Calculated properties

## BaRu2SbP (space group I4mm)
PET-OMAD-S (machine-learned potential) results
E_form: -0.68 eV per atom

## Ba2AlSnAs (space group P21/m)
DFT-PBEsol results
E_form: -0.75 eV per atom

## Ca2Y3LuO8 (space group Cm)
DFT-r2SCAN results
E_form: -3.67 eV per atom

## Al3 Mg1 Sr1 (space group I-4m2, No. 119)
DFT-r2SCAN results
E_form: -0.23 eV per atom

## Cu1 Ta1 (space group Pm-3m, No. 221)
RPA@PBEsol results
remark: doubtful: it includes the strain energy of another functional's geometry
E_form: 0.18 eV per atom

## C4 Cr1 Si1 Ti2 (space group P3m1, No. 156)
MS1 results
remark: doubtful: it includes the strain energy of another functional's geometry
E_form: 0.03 eV per atom

## Al1 Bi1 Mg2 O6 (space group R3, No. 146)
DFT (LDA) results
remark: doubtful: it includes the strain energy of another functional's geometry
E_form: -2.43 eV per atom

## Ag2 Ni3 Rh1 (space group Amm2, No. 38)
DFT-HSE06 results
E_form: 0.10 eV per atom

## Pt3Ni3Cd2 (space group Pmmm)
DFT-HSE06 results
E_form: -0.29 eV per atom

## TiMoNi4Ag2 (space group P-4m2)
DFT-HSE06 results
E_form: 0.28 eV per atom

## MgCuCl3 (space group R-3)
DFT-PBEsol results
E_form: -1.32 eV per atom

## ordered PtSe1.8Te0.2 (space group Cm, No. 8)
r²SCAN+D3(BJ) results
E_form: -0.44 eV per atom

## TiNi6Si (space group P4/mmm)
DFT-PBEsol results
E_form: -0.51 eV per atom

## Eu4 O1 Sb2 (space group I4/mmm, No. 139)
MACE-MPA-0 (machine-learned potential) results
E_form: -1.64 eV per atom

## Ca1 O3 Tl1 (space group Pm-3m, No. 221)
MACE-MPA-0 (machine-learned potential) results
E_form: -1.19 eV per atom

## Ag1 Hg1 K1 S2 (space group C2/m, No. 12)
SevenNet-l3i5 (machine-learned potential) results
E_form: -0.49 eV per atom

## Mo1 Nb2 O10 W1 (space group P-4m2, No. 115)
DFT-HSE06 results
remark: doubtful: it includes the strain energy of another functional's geometry
E_form: -2.30 eV per atom

## Ir1 Mg1 Sc2 (space group P4/mmm, No. 123)
DFT (LDA) results
E_form: -0.57 eV per atom

## Ba1 Ca3 Cu2 Rh6 (space group R3m, No. 160)
MACE-MPA-0 (machine-learned potential) results
E_form: -0.29 eV per atom

## Sr2Zn3Ga4Sn (space group P-4m2)
mBEEF results
remark: doubtful: it includes the strain energy of another functional's geometry
E_form: -0.39 eV per atom

## Bi2 Ga1 Hf3 Zr3 (space group P-62m, No. 189)
LAK results
remark: doubtful: it includes the strain energy of another functional's geometry
E_form: -0.35 eV per atom

## Mn1 Pd1 Pt2 Ru8 (space group Amm2, No. 38)
DFT-PBEsol results
remark: not the ground state
E_form: 0.08 eV per atom

## HgMgSeTe (space group P3m1)
DFT (LDA) results
remark: doubtful: it includes the strain energy of another functional's geometry
E_form: -0.56 eV per atom

## ordered TaSe0.75S1.25 (space group R3m, No. 160)
TM results
remark: doubtful: it includes the strain energy of another functional's geometry
E_form: -1.01 eV per atom